## MnZrO3 [R3c]
r²SCAN+U results
volume per atom: 12.2 Å³ per atom

## SnPbO4 [I-4m2]
DFT-r2SCAN results
ΔE_f: -1.32 eV/atom

## BaThN2 [P63/mmc], (11-20) surface
DFT-r2SCAN results
γ_surf: 0.85 J/m2

## CaSr5O6 [C2/m]
AFQMC on cohesion (against r²SCAN) results
change in cohesive energy on going from DFT to auxiliary-field QMC: -0.08 eV/atom

## orthorhombic MgGeN2 [Pna2_1]
r²SCAN+rVV10 results
direction-averaged CLTE at room temperature (full QHA with r2SCAN): 4.2 ppm/K
proportion of the positive part of the thermal expansion coefficient α at room temperature cancelled by phonons with Grüneisen parameter γ < 0, from the r2SCAN functional: 4 %

## Rh4SiAs3 [Pm], (101) surface
DFT-r2SCAN results
γ_surf: 1.30 J/m2

## NiW3B3 [Cmcm]
DFT-r2SCAN results
elastic shear modulus: 214 GPa
Young's modulus (Y): 535 GPa

## Al2BaSb2O7 [R32]
DFT-r2SCAN results
ΔE_f: -2.55 eV/atom

## GaCo5Mn6 [Pmmm]
DFT-r2SCAN results
ΔE_f: -0.18 eV/atom

## OsTi3 [Immm]
the RPA on formation and cohesion (on r²SCAN's orbitals) results
cohesive energy in the random-phase approximation: 5.97 eV/atom

## Li2CsSb [Pmmn], temperature: 300, carriers: electrons, doping: 19
DFT-r2SCAN results
n-type power factor anisotropy at room temperature (AMSET, best-axis peak over worst-axis value at the same doping): 1.7
zT_max (n-type, 300 K, assumed κ_lat): 0.12
electron deformation potential: 2.3 eV
high-frequency dielectric constant ε_∞ used in the AMSET calculation: 5.7

## Sc2TeSe2 [Immm]
AMSET (on r²SCAN's bands) results
electron mobility (μ_e) of the cell's absorber: 47.9 cm²/Vs
hole drift mobility in the PV cell: 148.7 cm²/Vs

## BaNi2Zn9 [I41/amd], (101) surface, no spin
DFT-r2SCAN results
γ_surf: 1.04 J/m2

## GaHf3C2 [P6_3/mmc]
DFT-r2SCAN results
calculated band gap: 0.00 eV

## (210)-oriented Al3Y5C4 surface [P4/mbm]
DFT-r2SCAN results
γ_surf: 1.51 J/m2

## Au4CeBaGe4 [P4mm]
DFT-r2SCAN results
remark: the magnetic order is undecided
site magnetic moment (max.): 1.05 Bohr magnetons
spontaneous magnetization: 0.00 T
unsigned degree of spin polarisation at E_F: 0.00 %

## ordered Cd0.5Zn0.5Te [I-42d]
r²SCAN+rVV10 results
volume per atom: 31.2 Å³ per atom

## ordered Mg0.5Zn0.5S [P-4m2]
DFT-r2SCAN results
mass per unit volume: 3.03 g/cm3
ΔE vs. competing phases: 31 meV per atom
cohesive energy: 3.57 eV/atom

## MnNi3Ge2 [P63/mmc]
PBEsol+DMFT at 600 K with a fixed double counting, paramagnetic results
DMFT spectral gap in the paramagnetic state: 0.0 eV
largest instantaneous local magnetic moment along one axis from DMFT: 3.60 Bohr magnetons
maximum persistent local moment μ_loc (one Cartesian component, paramagnetic DMFT): 3.42 Bohr magnetons

## Pd6Au5Ge [Immm]
DFT-r2SCAN results
mass per unit volume: 14.63 g/cm3
ΔE vs. competing phases: -1 meV per atom
cohesive energy: 4.02 eV/atom
DOS at E_F: 0.25 per eV per atom

## TiCoO3 [R-3]
DFT-r2SCAN results
calculated smallest valence-to-conduction band separation at the same k-point: 1.38 eV

## Ge3As2Se6 [R-3m]
r²SCAN+rVV10 results
volume per atom: 22.4 Å³ per atom

## Ba4NaB3N6 [Im-3m]
AFQMC on cohesion (with the RPA's size correction) results
E_coh (AFQMC): 5.14 eV/atom
fraction of the cohesive energy due to electron correlation: 37 %

## GaMo2C MAX phase [P6_3/mmc]
DFT-PBEsol results
elastic shear modulus: 106 GPa
Young's modulus (Y): 272 GPa